Calculated properties

Q: What does learned potential, on a structure that it relaxed and DFT didn't give for the (11-20) surface of W2MoC3 [P-62m]?
A: The N adsorption energy from a machine-learned potential (structure relaxed with the same potential) is -1.28 eV.